Simulation summary

r2SCAN with HSE06's shift run on SiAlOxNy glass (Si:Al = 86:14, O:N = 16:84) (remark: a learned potential made the glass) finished: calculated band gap energy by the Tauc method = 4.679 eV, refractive index at 633 nm = 1.979
r2SCAN+rVV10 run on ZrHfSiOxNy glass (Zr:Hf:Si = 53:32:15, O:N = 62:38) (remark: a learned potential made the glass; this method failed its lab check; its conductivities tend to be low) finished: κAF(600 K) = 1.01 W/mK
r2SCAN+rVV10 run on amorphous In57Al30Zr13 oxide (remark: a learned potential made the glass) finished: electronic dielectric constant εel = 3.98, zero-frequency dielectric constant = 16.9
r2SCAN meta-GGA run on Al5Ni80P6Ta9 glass (remark: a learned potential made the glass; some cells are partly ordered) finished: ρ = 9.69 g/cm^3
r2SCAN+rVV10 run on Si0.6B0.22Al0.18O1.8 glass (remark: a learned potential made the glass; the cells have voids) finished: longitudinal sound velocity vl = 5.49 km/s, shear-wave velocity VS = 3.25 km/s
r2SCAN with HSE06's shift run on Hf0.62Ti0.38O2 glass (remark: a learned potential made the glass) finished: calculated band gap energy by the Tauc method = 4.338 eV, refractive index at 633 nm = 2.187
r2SCAN+rVV10 run on amorphous ZnSiOx (Zn:Si = 70:30) (remark: a learned potential made the glass) finished: harmonic cV at 100 K = 0.250 J g⁻¹ K⁻¹, harmonic cV at 150 K = 0.356 J g⁻¹ K⁻¹, harmonic cV at 200 K = 0.438 J g⁻¹ K⁻¹, harmonic cV at 250 K = 0.502 J g⁻¹ K⁻¹, harmonic cV at room temperature = 0.551 J g⁻¹ K⁻¹, harmonic cV at 400 K = 0.619 J g⁻¹ K⁻¹
HSE06 hybrid DFT run on amorphous Si2N2O, Pt on Si's site, mean over sites (remark: this method failed its lab check in oxides; a learned potential made the glass) finished: effective Hubbard correlation energy U of the defect in the -1 charge state = 0.88 eV
r2SCAN+rVV10 run on La0.5Ti0.5O1.75 glass (remark: a learned potential made the glass) finished: electronic dielectric constant εel = 4.54, zero-frequency dielectric constant = 24.5
HSE06 hybrid DFT run on O0.4545Hf0.1818Si0.1818N0.1818 glass, Zr-for-Hf substitution, mean across sites (remark: this method missed its lab check in oxides; a learned potential made the glass; only 1 of 6 sites gave a value) finished: vertical charge transition level above the VBM, charge 0 to -1 = 4.48 eV, E_CBM − ε_vert(0→-1) = -0.17 eV
r2SCAN meta-GGA run on Ca0.7Zr0.2Mg0.1 glass (remark: a learned potential made the glass; the alloy has partly unmixed) finished: ρ = 2.18 g/cm^3
r2SCAN meta-GGA run on amorphous Zr88Ti12 oxide (remark: a learned potential made the glass) finished: zero-frequency dielectric constant = 24.279